Calculated properties

Formula, Symmetry, System, Functional, Result, lab value
PdSi, Pmmn, "(001) surface, 5.0 Å film", r²SCAN+rVV10, E_vac − E_F 4.5 eV, -
beta-silicon nitride, P6_3/m, "(0001) slab, film 7.3 angstroms in thickness", PBE, electron affinity (EA) 3.9 eV, Si3N4 (amorphous): electron affinity 2 eV